B1 NaI (lattice parameters and atomic positions from r2SCAN+rVV10) was studied in r2SCAN+rVV10 with independent particles and HSE06's gap, where its electronic part of the relative permittivity (εel) equals 3.42. Measurements on it find an electronic permittivity of 2.91 (NaCl structure, square of refractive index). Within PBE+U, phenacite-type MoLi2O4 is found to have an electronic part of the relative permittivity (εel) of 2.83. monoclinic Ga2MgS4 (C2/c, no. 15) was studied in r2SCAN0, where its electronic part of the relative permittivity (εel) equals 4.78. orthorhombic ZnBi2B2O7 (Pba2, no. 32) was studied in DFT-r2SCAN, where its electronic part of the relative permittivity (εel) equals 4.28.